DFT results

According to optB88-vdW//rev-vdW-DF2, the reaction Si3H8* → SiH3SiH2* + SiH3* on Co/Si-terminated CoSi(100) precovered with 3.2 Me-amd per nm² (1.56 nm² cell, Me-amd: N,N'-dimethylacetamidinate) (remark: the same calculation in rev-vdW-DF2 missed its lab check on clean surfaces' barriers; it may split as it lands; the layer has a lower arrangement that the search missed; the barrier may be far too high, as the path may not begin at the reactant's lowest pose; the barrier may be too low, as DFT didn't follow the whole path) has an ETS − EIS, with the adsorbed reactant as initial state of 2.19 eV. At the r2SCAN+rVV10 level, a Si atom (in Cl2Si; bonded to 2 Cl, and to N and Ti of the surface) of the adsorbed product of the step SiCl3* → SiCl2* + Cl* (earlier: Si2Cl6 dissociates at its bond to SiCl3; SiCl3 = trichlorosilyl) on bare TiN(100) surface (coverage 0.86 × 10¹⁴ cm⁻²) (remark: the program warned about the relaxation's electronic state; the product may have lower forms) shows an internuclear distance of the silicon-chlorine bond of 2.14 Å, a bond length between adsorbate Si and surface N of 1.82 Å, a bond length between adsorbate Si and surface Ti of 2.46 Å and a z − z(top heavy atom of the adsorbate-free surface) of 1.8 Å. According to r²SCAN, an O atom (bonded to 4 In; 3.63 Å from the defect) at an O vacancy with one H 3.8 Å away (charge -1; as H on metal; the missing O was bonded to 3 In and 1 Zn; the metals nearest to the vacant site are Zn at 1.8 Å, In at 1.8 Å, In at 2.2 Å, Zn at 2.9 Å and In at 3.2 Å) in a-In-Zn-O (cation ratio In:Zn = 2:1) (remark: such values missed their lab check; a learned potential made the glass; it may ionize in a larger cell; metals trap two of the electrons, and in HSE06 such forms are almost never as stable as charge +1) has a ¹⁷O NMR quadrupolar coupling parameter C_Q of -1.35 MHz and an electric field gradient asymmetry parameter of 0.83. According to r2SCAN+rVV10//rev-vdW-DF2, SiH3Cl* → SiH2Cl* + H* on Ni-precovered, Si-terminated NiSi2(111) (15.6 Ni/nm²) (1.15 nm² surface supercell) (remark: not checked against measurements) has a ΔrE for separately adsorbed species of -0.20 eV. According to HSE06, substitutional Al on the Hf site adjacent to substitutional N on the O site in ordered Hf0.5Zr0.5O2 [Pc] (polar orthorhombic phase, Hf and Zr in alternate (001) planes, charge +1, spin 1/2, on the O site with 2 Hf and 1 Zr at a mean 2.11 Å, about C1 symmetry, nucleus: O with 1 N at 1.40 Å, 1 Hf at 2.15 Å and 1 Zr at 2.29 Å, 1.4 Å from the atom with the most spin) has a l = 1 component of the spin population in the atom's PAW sphere of 0.070 electrons. At the r2SCAN+rVV10 on rev-vdW-DF2 geometries level, an ordered monolayer of the thiol C11H22S (R-SH → RS* + ½ H2, R = undec-10-enyl) on (100) face of bare copper (molecules packed at 5.26 per nm², 2 to a cell) (remark: this kind of calculation missed its lab check; without the metal adatoms that real thiolates bind; such changes were mostly too negative) shows a ΔΦ of -1.46 eV. At the r2SCAN with semicore states level, an O atom (bonded to 3 In and 1 Ga at 1.85 to 2.36 Å) in a-In-Ga-O (cation ratio In:Ga = 3:1) (pristine, quenched model 8) (remark: such values missed their lab check; a learned potential made the glass) shows a ¹⁷O NMR quadrupolar coupling parameter C_Q of -2.63 MHz. According to HSE06 on r2SCAN geometries, an In atom (bonded to 6 O; to 5 O without the defect; 2.67 Å from the defect) at interstitial H (charge +1; as a hydroxyl; nearest metals Ga at 2.7 Å, In at 2.7 Å, In at 2.8 Å, In at 2.9 Å and In at 3.0 Å) in amorphous In-Ga-Zn-O (In:Ga:Zn = 4:1:1) (remark: such values missed their lab check, which had only other elements; a learned potential made the glass; includes a lasting rearrangement of the glass) has an indium-115 quadrupolar coupling C_Q of 250 MHz. At the rev-vdW-DF2 level, the band of the O-H stretch of weakly hydrogen-bonded OH bonded to two Al (2 modes per cell) at the reacting site after the step O-H* + HfCl4 → O-HfCl3* + HCl on (0001)-oriented α-Al2O3 with a hydroxylated surface (15.3 bridging OH sites/nm²) (1.4 nm² supercell) (remark: not checked against measurements; the product may have lower forms) shows an integrated IR absorption intensity per cell, polarised along the surface normal of 180 km/mol. At the rev-vdW-DF2 level, the band of the Si-O stretch of OH bonded to In and Si (one mode per cell) at the reacting site after the step In-O-H* + HfCl4 → In-O-HfCl3* + HCl (earlier: InMe3 binds at O-H and loses Me as CH4, then H2O replaces the grafted group's Me with OH, releasing CH4 (twice)) on α-cristobalite SiO2(101) with 4.9 single silanols per nm² (1.6 nm² cell) (remark: not checked against measurements; the product may have lower forms) shows an integrated IR absorption intensity per cell, polarised along the surface normal of 94 km/mol. According to optB88-vdW//rev-vdW-DF2, the reaction Ru(C6H6)(chd)* + O* → Ru(C6H6)* + cyclo[CH(O)CH2CH2CHCHCH]* on Ru(10-11) (chd: 1,3-cyclohexadiene) (remark: this method puts whole depositions too far uphill; an adsorbate's ring lies on the surface, and has nearly left its metal) has a ΔrE for separately adsorbed species of -1.95 eV. According to rev-vdW-DF2, a parallel GaSe bilayer along the AbbA BccB → AbbA CaaC sliding path (4 GPa pressure applied perpendicular to the layers, first letter is the lowest site, anion sites in capitals) (remark: the same calculation in r2SCAN+rVV10 missed its lab check; sensitive to the choice of valence shells) has a shear domain wall width (Frenkel-Kontorova model) of 2.28 nm. At the r2SCAN+rVV10 on r2SCAN geometries level, an extra Hf atom in amorphous Si3N4 (charge 0, mean over cells) (remark: not checked against measurements; a learned potential made the glass; the guest binds to a flaw of the glass in some cells; a lower path may be missing) shows an Em (10 Å, from lowest-energy site) of 5.87 eV. According to HSE06 band edges on the r2SCAN+rVV10 line-up, the Pt(111)/w-Al0.67Sc0.33N(0001)/Pt(111) capacitor in short circuit (8 cation planes, ordered alloy, rarer cation in zigzag chains, fcc Pt strained to fit, abrupt single-domain slab, top electrode terminated by an Nb plane in place of its first Pt plane, P pointing toward the top interface) (remark: this method missed its lab check; an electrode reconstructed) has an electron Schottky barrier height with polarization pointing away from the interface of 2.18 eV, an n-type SBH (polarization into the interface) of 2.02 eV, a hole Schottky barrier height with polarization pointing away from the interface of 2.00 eV and a p-type Schottky barrier with polarisation pointing towards the interface of 2.15 eV. According to r2SCAN+rVV10//rev-vdW-DF2, the reaction Ir(CH2CHCHCH2)(Cp)* + H* → Ir(CH2CHCHCH2)* + CpH* on Ir(100) (remark: this method puts whole depositions too far uphill) has a ΔrE for separately adsorbed species of -3.86 eV. At the rev-vdW-DF2 level, Hf(CH3O)(MeCp)2(CH3) adsorbed on Si-terminated HfSi(210) (axes b < c < a) shows a maximum C–C bond distance in the adsorbate of 1.50 Å, an internal Hf-O bond length of the adsorbate of 2.29 Å and an internal C-O bond length of the adsorbate of 1.44 Å. According to harmonic transition-state theory on r2SCAN+rVV10//rev-vdW-DF2, the reaction Rh(cyclo[C(CH2)CHCHCHCH])* → Rh* + cyclo[C(CH2)CHCHCHCH]* on Rh(111) (remark: the same calculation in rev-vdW-DF2 missed its lab check on barriers; an adsorbate's ring lies on the surface, and has nearly left its metal; the saddle has no imaginary mode on a rigid slab; the slab's lower magnetic state isn't used) has a 200 °C forward rate constant, log10(k/s⁻¹) of 8.6, a 300 °C forward rate constant, log10(k/s⁻¹) of 9.3 and a 400 °C forward rate constant, log10(k/s⁻¹) of 9.9. At the r²SCAN level, the Cl interstitial adjacent to a missing Ca atom in CaSi2 [R-3m] (remark: not checked against measurements) shows a relative formation energy of Cl (most stable site = 0) under extreme Ca-rich conditions, at which a native defect forms at no energy cost of 2.79 eV, a relative formation energy of Cl (most stable site = 0) under extreme Si-rich conditions, at which a native defect forms at no energy cost of 0.00 eV and a formation energy relative to the most stable Cl site, at the midpoint of the chemical potential range of 0.68 eV. According to ωB97M-V/SMD//B3LYP-D4 with 12 explicit outer waters, the aqueous half-reaction [CuF(H2O)5]²⁺ + e⁻ ⇌ [CuF(H2O)5]⁺ (remark: the method's mean absolute error on like measurements is 0.19 V; a species often fell apart among outer waters) has a standard redox potential (vs. SHE) of 2.81 V. At the r2SCAN+rVV10 on rev-vdW-DF2 geometries level, an ordered monolayer of the thiol C10H5F17S (R-SH → RS* + H*, R = 1H,1H,2H,2H-perfluorodecyl, H* on a surface anion) on unpassivated (0001) face of hexagonal La2O3 (remark: not checked against measurements; a small difference, which magnifies errors; at one density or more, includes a rearrangement of the surface) shows a grafting energy per additional molecule between grafting densities of 2.49 and 2.99 nm⁻² (negative = favourable) of -1.8 eV and a grafting energy per additional molecule between grafting densities of 2.99 and 3.74 nm⁻² (negative = favourable) of -3.6 eV. At the LAK on r2SCAN geometries level, I_Se-doped wurtzite CdSe (P63mc, 1.39% of Se sites, 2.4×10²⁰ cm⁻³) (periodically arranged neutral impurities, cell dimensions from r2SCAN+rVV10 for the undoped crystal, no spin-orbit interaction) (remark: the same calculation in HSE06 missed its lab check) shows a calculated band-gap change ΔEg for jellium electron doping of the pure host to the same carrier concentration of -0.001 eV, a shift of the absorption edge to higher energy in the dopant-free host with the same number of extra electrons in jellium of 0.828 eV, a conductivity effective mass of the undoped host with an equal electron concentration in jellium of 0.269 m₀ and a bare plasma energy of the jellium-doped host at the same electron density of 1.12 eV. According to RPBE on r2SCAN geometries, Pd diffusion by exchange with a vacancy in Ru2Al3 [I4/mmm] (substitutional on the Ru site, paired with a Ru vacancy, chemical potentials limited by the elemental phases or spontaneous vacancy formation, competing compounds neglected) (remark: the same calculation in r2SCAN missed its lab check; an upper bound; diffusion in real samples may be far faster) has an activation energy for diffusion including vacancy formation in the ruthenium-rich limit of 5.24 eV and an activation energy for diffusion including vacancy formation in the aluminum-rich limit of 3.56 eV. At the DD-r2SCAN level, substitutional Si on the Ga site adjacent to substitutional Si on the Ga site in zinc-blende GaP (most stable geometry for each charge state) (remark: not checked against measurements) shows a defect relaxation volume in charge state +1 at EF = E_VBM of -5.8 Å3, a defect relaxation volume in charge state +1 at EF = E_CBM of -8.6 Å3, a lowest (most negative or least positive) strain derivative of the formation energy among defect orientations, (001) biaxial tension, charge state +1, Fermi level at the valence band maximum of -52 meV/%, a max. slope of formation energy vs. (001) biaxial tensile strain across orientational variants of the defect, q = +1, EF = VBM of 82 meV/%, a strain sensitivity of the defect formation energy under [110] uniaxial tensile stress, signed minimum over orientations (q = +1, Fermi level at VBM) of -93 meV/% and an upper limit over orientations of the formation energy vs. tensile strain slope, uniaxial stress along [110], charge +1, Fermi energy at the valence band edge of 41 meV/%. At the ωB97M-V//r2SCAN+rVV10 level, the ligand transfer Cl* + Al(CH3)3 → CH3* + AlCl(CH3)2, which hands CH3 to a top Cu atom (originally bonded to 3 Cl) on (110) CuCl surface (surface unit cell of 1.60 nm²) (remark: not checked against measurements; the whole slab distorted, so it may not be the real surface) shows an initial-state adsorption energy E_ads (negative values indicate binding) of -0.71 eV and an overall reaction energy for the lowest-energy surface structure found, separated reactants to separated products of -0.05 eV.